DFT results

[DFT-PBE] FeCoPt3PdNi2 (Pmm2), 2 + 2 superlattice: average DOS within approximately ±0.4 eV of the Fermi level = 1.176 states/eV per atom, spin polarization around the Fermi energy = -53.81 %, maximum site-projected spin moment = 3.140 μB
[rSCAN] hexagonal Pt (P6_3/mmc): average DOS within approximately ±0.4 eV of the Fermi level = 1.523 states/eV per atom
[DFT-PBEsol] tetragonal SnAl3 (I4/mmm): average DOS within approximately ±0.4 eV of the Fermi level = 0.437 states/eV per atom
[DFT-r2SCAN] orthorhombic NbTaCS (Imm2) (remark: doubtful: the average over energy may be far from the value at the Fermi level itself, and can even change the other way): average DOS within approximately ±0.4 eV of the Fermi level = 0.150 states/eV per atom